First-principles data

crystal; space group; theory; intrinsic coercive field Ec (upper bound) [MV/cm]
LiSi2N3; Cmc21; r²SCAN; 64.2
wurtz-stannite CdLi2GeS4; -; r²SCAN; 39.9
Ca2GeP2; Cmc21; r²SCAN; 28.7
Au2GeS3; Cmc2_1; r²SCAN+rVV10; 43.9
bertrandite Be4Si2O9H2; -; r²SCAN; 87.7